Simulation summary

| formula | space group | functional | result |
|---|---|---|---|
| tetragonal Sn₃Sb | P4/mmm, no. 123 | r2SCAN+rVV10 | reflectance (450 nm) 88 %; reflectance (550 nm) 89 %; reflectance (633 nm) 89 %; reflectance (650 nm) 89 % |
| monoclinic Ba₃ScU₂O₉ | Cm, no. 8 | r2SCAN+U | electrons per atom (filled shells, U 5f) 2.7; band centre from the valence band top (filled shells, U 5f) -2.37 eV; electrons per atom (filled shells, O 2p) 4.9; band centre from the valence band top (filled shells, O 2p) -4.41 eV |
| trigonal Ca₂YbSb₂ | P-3m1, no. 164 | r2SCAN+rVV10 | electron density of states mass 1.1 m_e; effective density of conduction states at 300 K 2.9e+19 per cm³; distance to the next conduction band 0.71 eV; hole mass 12 m_e; hole density of states mass 5.2 m_e; effective density of valence states at 300 K 3e+20 per cm³ |
| PdAu3Bi4 | Pmm2 | DFT-r2SCAN | mean Bader basin volume (Pd) 19.8 Å³; mean Bader basin volume (Au) 23.2 Å³; mean Bader basin volume (Bi) 24.9 Å³ |